DFT results

According to r²SCAN+rVV10, HfCl4 adsorbed on amorphous HfO2 slab terminated by 6.7 F per nm² (simulation cell cross-section 1.19 nm²) (remark: includes a rearrangement of the surface; one patch of a glass that a learned potential made; the slab has a lower form) has a Δμ per cell on adsorption (positive for positive end outward) of -0.49 e Å, a zero-point vibrational energy correction to E_ads of 0.03 eV and a harmonic adsorption entropy at 250 °C and 1 bar of -186 J/(mol K).